Simulation summary

Formula & Space group & System & Functional & Remark & Result \\
\hline
amorphous indium zinc oxide with an atomic In:Zn ratio of 1:1 & - & In atom (bonded to 5 O at 2.02 to 2.20 Å), defect-free, melt-quenched sample 6 & HSE06 on r2SCAN geometries & such values missed their lab check, which had only other elements; a learned potential made the glass & quadrupole coupling C_Q of ¹¹⁵In 332 MHz \\
one Ti atom on free-standing pristine monolayer WSe₂ in the 1H phase, under 2% biaxial tension & - & - & r2SCAN+rVV10 & this method missed its lab check & energy relative to the free atom (at the transition state for passing through) -1.14 eV; energy relative to bulk Ti (at the transition state for passing through) 3.74 eV \\
gas-phase ligand exchange between NbH₃F₂ and AlH₃ to form NbH₄F and AlH₂F & - & - & PBE0-D3(BJ)//ωB97X-D3(BJ) & not checked against measurements & reaction enthalpy at 298 K 45.7 kJ/mol \\
the fourth intermediate in the aqueous cleavage of the Si-O bond of Si(NH2)(OH)2-OSiH3 (a cluster model of silicon oxynitride) by H3PO4 with H3O⁺ & - & 3 further explicit waters, etchant at 1 mol/L, its parts already together, associative path; at this point: adduct & ωB97M-V/SMD//B3LYP-D4 & - & Si-O Wiberg bond order (bond to the leaving group) 0.69; intrinsic atomic orbital charge on the central Si 1.86 e; intrinsic atomic orbital charge on the leaving O -1.02 e \\
α-cristobalite SiO₂(101) at a single-silanol coverage of 4.9 groups/nm² & - & etch step (*NH)SiF2(CH3) + HF(g) + NH3(g) → *NH2 + NH3(g) + SiF3(CH3)(g) (HF breaking the last Si-N back bond, with NH3 as the proton's relay), computational cell spanning 1.63 nm² in the surface plane & HSE06-D3(BJ)//r2SCAN+rVV10 with a ωB97M-V cluster correction & r2SCAN+rVV10 missed its lab check on barriers; a lower path may exist & transition-state energy (relative to the separated reactants) -1.05 eV; reverse barrier (from an intermediate) 0.25 eV \\
Hf₀.₅Zr₀.₅O₂:Ta,N (Pbcn, Ta cation fraction 12.5%, N anion fraction 6.25%) & - & fully relaxed, single Hf₁₄Zr₁₄Ta₄O₆₀N₄ SQS & r2SCAN+rVV10 & - & effective coordination number of Ta 5.5; mean bond length of Ta 1.998 Å; effective coordination number of Hf 5.8; mean bond length of Hf 2.083 Å; effective coordination number of Zr 5.7; mean bond length of Zr 2.098 Å \\
monoclinic ZrO2 & P21/c & Ge on Zr's site next to Si on Zr's site, charge +1, spin 1/2, about C1 symmetry, nucleus: Zr with 7 O at 2.04 to 2.27 Å, 2.25 Å from the atom with the most spin & r2SCAN on HSE06 geometries & - & net spin on the atom (in its Voronoi cell) -0.004 electrons \\
TiN(100) surface without adsorbates & - & one impact of a neutral 50 eV Ar atom, incident at 75° from the normal, on a line that passes 1.24 Å from N at the top and 1.97 Å from Ti 0.2 Å below the top, slab at 0 K, depths below the host's highest atom, negative above it & r2SCAN molecular dynamics & one trajectory, not a mean & kinetic energy of the slab (at 153.2 fs) 2.77 eV; kinetic energy of the slab (at 194.8 fs) 2.18 eV \\